| Formula | Symmetry | Theory | Remark | Electron band mass [m_e] |
|---|---|---|---|---|
| C9H6FNO3Te | P-1 | rVV10 | doubtful: two programs disagree under rVV10 | 3.18 |